{"formula": "FeNiPd", "sg": "Imm2, #44", "xc": "PET-OMat-S (machine-learned potential)", "arithmetic mean of the Voigt and Reuss shear moduli [GPa]": 92.50, "Hill-averaged Young's modulus [GPa]": 229.6, "ΔE relative to Amm2 [meV atom⁻¹]": -8.58, "isotropic Poisson ratio (VRH)": 0.241, "longitudinal wave velocity of the polycrystalline aggregate [km s⁻¹]": 5.197, "transverse elastic wave velocity in the polycrystal [km s⁻¹]": 3.035}
{"formula": "V2Mn3CoSi2", "sg": "R3m", "xc": "HSE06", "ΔEf [eV/atom]": -0.03}